Simulation summary

With vdW-DF-C09, we obtain for rhombohedral AgAl₃ in R3̄m, rhombohedral a density of states within about 0.2 eV of the Fermi level of 0.348 states/eV per atom. Calculations on a neutral Al-on-Si antisite (site 1 of 2) in kyanite (Al2SiO5) in P-1 (32-atom cell, from the pure elements) with vdW-DF-cx (remark: doubtful: it includes the strain energy of another functional's geometry) yield a defect formation energy of 2.21 eV.